With DFT-r2SCAN, we obtain for monoclinic CaNpO8P2 in C2, #5 a NN P–O separation of 1.50 angstrom, a NN Np–O separation of 2.30 angstrom and a NN Ca–O separation of 2.40 angstrom.
Calculations on tetragonal FePdSn2Ta2 in I-42d, #122 with DFT-r2SCAN yield a NN Ta–Fe separation of 2.56 angstrom, a NN Fe–Sn separation of 2.60 angstrom and a NN Pd–Sn separation of 2.65 angstrom.
With r2SCAN+rVV10, we obtain for orthorhombic CsCuHfSTe2 in Cmcm, #63 a NN Cu–S separation of 2.33 angstrom, a NN Cu–Te separation of 2.57 angstrom, a NN Hf–S separation of 2.65 angstrom and a NN Cs–Te separation of 3.56 angstrom.
Calculations on orthorhombic AgAs2Nd in Pnma, #62 with DFT-r2SCAN yield a closest As–As contact distance of 2.58 angstrom, a NN Ag–As separation of 2.76 angstrom and a NN Nd–As separation of 3.03 angstrom.
With DFT-r2SCAN, we obtain for orthorhombic Ti3V in Cmcm, #63 a NN Ti–V separation of 2.76 angstrom and a closest Ti–Ti contact distance of 2.77 angstrom.
With DFT-r2SCAN, we obtain for R-phase NiTi in P-3, #147 a NN Ti–Ni separation of 2.40 angstrom.
With r2SCAN+rVV10, we obtain for triclinic C2H9ClFeN3O3S in P-1, #2 a NN O–H separation of 0.98 angstrom, a NN N–H separation of 1.04 angstrom, a NN C–H separation of 1.09 angstrom, a NN O–N separation of 1.17 angstrom, a NN Fe–N separation of 1.63 angstrom and a NN C–S separation of 1.83 angstrom.
With DFT-r2SCAN, we obtain for orthorhombic FeVZr in Amm2, #38 a closest V–V contact distance of 2.51 angstrom, a NN V–Fe separation of 2.52 angstrom and a NN Zr–Fe separation of 2.95 angstrom.